DFT results

With r2SCAN+rVV10//rev-vdW-DF2, we obtain for the elementary step CH* -> C* + H* on the Rh(111) surface (remark: not checked against measurements; the slab's lower magnetic state isn't used) a ΔE of reaction with adsorbates at infinite separation of 0.17 eV.
Calculations on an O atom (bonded to 3 In and 1 Zn at 1.97 to 2.31 Å) in amorphous oxide with a metal composition of In:Ga:Zn = 1:1:2 (defect-free, quenched sample 5) with r2SCAN meta-GGA (remark: such values missed their lab check; a learned potential made the glass) yield a ¹⁷O C_Q of -2.18 MHz and a ηQ of 0.40.
Calculations on gaseous MoF5⁻ (triplet, anion of: molybdenum pentafluoride) with ωB97M-V//ωB97X-D3(BJ) (remark: the singlet is spin-contaminated, so the true gap is probably about twice this) yield a ΔE(triplet → singlet) excluding zero-point energy of 0.38 eV.
With ωB97M-V//r2SCAN+rVV10 with a CCSD(T) cluster correction, we obtain for the ligand transfer F* + HI → I* + HF, which hands I to a top Si atom (originally bonded to 3 O and 1 F) on α-cristobalite SiO2(101) at a surface fluorine density of 4.9 nm⁻² (1.63 nm² cell) (remark: r2SCAN+rVV10 missed its lab check on barriers) an Ea from the adsorbed state of 2.27 eV, a saddle-point energy relative to the separated reactants of 2.03 eV, a reverse reaction barrier with the products still adsorbed of 1.45 eV and an overall barrier including desorption (largest rise from any state to a later one) of 2.27 eV.
With r2SCAN meta-GGA, we obtain for the Ti_Cu-O_i pair in cubic copper [Fm-3m, no. 225] (108-site supercell) a distance between the titanium and oxygen atoms in the most energetically favorable arrangement found of 1.82 Å.
Calculations on W on Ga's site in wurtzite GaN [P63mc] (net spin 0 μB at charge +3 and 1 μB at charge +2) with HSE06 + one-dimensional multiphonon theory (remark: from an extrapolated curve; other routes probably dominate; depends on where the coupling is taken; such values missed their lab check badly, and real capture can be far faster) yield a direct multiphonon electron capture cross-section at 300 K, charge state +3 of 2.7e-19 cm², a direct multiphonon electron capture cross-section at 150 K, charge state +3 of 1.7e-19 cm², a direct multiphonon electron capture cross-section at 450 K, charge state +3 of 7.1e-19 cm², an electron capture coefficient Cn at 300 K by direct multiphonon capture, initial charge state +3 of 7e-12 cm³/s and an activation energy of the electron capture cross-section near 300 K, charge state +3 of 0.05 eV.
Calculations on the reaction Ru(dmpd)2* + H* → Ru(dmpd)* + Hdmpd* on Ru(0001) (Hdmpd: 2,4-dimethyl-1,3-pentadiene, dmpd: 2,4-dimethylpentadienyl) with r2SCAN+rVV10//rev-vdW-DF2 (remark: this method puts whole depositions too far uphill) yield a ΔE of reaction with adsorbates at infinite separation of -3.11 eV.
With RPBE + transition-state theory with r2SCAN vibrations, we obtain for Si on Mo's site paired with one Mo vacancy in Mo5Si3 [I4/mcm] (remark: the same calculation in r2SCAN missed its lab check on diffusion in compounds) a base-10 logarithm of the c-axis defect diffusivity in cm²/s at 300 °C of -21.8.
Calculations on an interstitial O2 molecule in amorphous In-Zn oxide (In:Zn = 1:2) (at a site beside a void where it rests at charge 0 as a triplet O2 molecule, with O bonded to Zn at 2.17 Å, Zn at 2.43 Å, and O bonded to no metal) with r2SCAN meta-GGA (remark: a learned potential made the glass; not checked against measurements, and a related check on crystals missed; one site in one model) yield a (0/1-) thermodynamic transition level below the conduction band edge of 0.62 eV.
Calculations on a vacancy on the Si sublattice in cubic trimolybdenum silicide [Pm-3n, no. 223] with r2SCAN + defect scattering theory (remark: not checked against measurements) yield a dilute-limit defect resistivity per at.% of 6.99 μΩ cm per at.%.
With RPBE//r2SCAN+rVV10, we obtain for the reaction Ru(chd)(CO)3 → Ru(CO)3* + chd* (with further changes of bonds; Ru(chd)(CO)3 = tricarbonyl(1,3-cyclohexadiene)ruthenium) on clean C54-TiSi2(001) surface (1.57 nm² cell) (remark: r2SCAN+rVV10 missed its lab check on barriers; a lower path may exist; other bonds change too; the slab has a lower form) a ΔE‡ relative to the separated reactants of -0.20 eV.
Calculations on an Al antisite on the Zr site in tetragonal zirconium trialuminide [I4/mmm, no. 139] (D023 structure) with r2SCAN + dilute-defect thermodynamics (remark: not checked against measurements) yield a low-temperature effective formation energy at exact stoichiometry of 2.10 eV.
Calculations on an O atom (bonded to 2 In and 2 Zn; to 2 In and 1 Zn without the defect; 2.97 Å from the defect) at interstitial H (charge -1; as a hydroxyl; nearest metals Zn at 2.4 Å, Zn at 2.4 Å, In at 2.5 Å, In at 2.6 Å and Zn at 3.4 Å) in amorphous In-Zn oxide (In:Zn = 1:3) with r2SCAN meta-GGA (remark: such values missed their lab check; a learned potential made the glass; it may ionize in a larger cell; metals trap two of the electrons, and in HSE06 such forms are almost never as stable as charge +1) yield a ¹⁷O C_Q of 4.16 MHz and a ηQ of 0.74.
With a collision-limit estimate on PBE0-D3(BJ), we obtain for the gas-phase reaction BEtCl2 → BCl2 + Et (remark: not checked against measurements) an upper limit of log10 k∞ (k∞ in s⁻¹) at 200 °C of -26.1, an upper limit of log10 k∞ (k∞ in s⁻¹) at 300 °C of -18.1 and an upper limit of log10 k∞ (k∞ in s⁻¹) at 400 °C of -12.5.
With transition-state theory on optB88-vdW//r2SCAN+rVV10, we obtain for the reaction [C5H14NSi]* + TaCl5 → Cl* + [C5H14NSi]TaCl4* at a full inhibitor layer of (dimethylamino)trimethylsilane (bound by SiMe3(NMe2) → SiC5H14N* + ½ H2; 2.0 per nm²) on bare W(110) slab (1.48 nm² cell, gas at 10 Pa) (remark: not checked against measurements; an unconfirmed saddle; its electronic state is in doubt; other bonds change too; the product can fall back, so it assumes a further step that takes 1 s; with estimated vibrations) a log10(r_net / s⁻¹) per site at 250 °C, competing reactions neglected of -1.8, a log10(r_net / s⁻¹) per site at 400 °C, competing reactions neglected of -1.7 and a log10(r_net / s⁻¹) per site at 550 °C, competing reactions neglected of -3.5.
Calculations on few-layer WS2 (4 layers, stacking order AbA CaC AbA BaB) (sites lettered from the bottom, anions in capitals) with r2SCAN+rVV10 (remark: not checked against measurements) yield an average electrostatic potential at the atoms of layer 2 relative to those of layer 1 (layers numbered from the bottom) of 60.6 mV, a 2D electron density gained by layer 2 from layer 1 beneath it of -1.74 ×10¹² cm⁻², an average electrostatic potential at the atoms of layer 3 relative to those of layer 2 (layers numbered from the bottom) of -54.9 mV, a 2D electron density gained by layer 3 from layer 2 beneath it of 1.72 ×10¹² cm⁻², an average electrostatic potential at the atoms of layer 4 relative to those of layer 3 (layers numbered from the bottom) of -7.4 mV and a 2D electron density gained by layer 4 from layer 3 beneath it of 0.05 ×10¹² cm⁻².